Simulation summary

GGA-PBEsol predicts that monolayer Ge2SSe in the SnS structure, Ge and S on top, Ge and Se at the bottom (geometry optimization started from a polar phase) (remark: not checked against measurements) has an effective charge of a metal atom over its polar displacement of 5.2 e. r2SCAN+rVV10 gives monolayer Sn2STe in the SnS structure, Sn and S on top, Sn and Te at the bottom (geometry optimization started from a polar phase) (remark: not checked against measurements) an effective charge of a metal atom over its polar displacement of 4.6 e.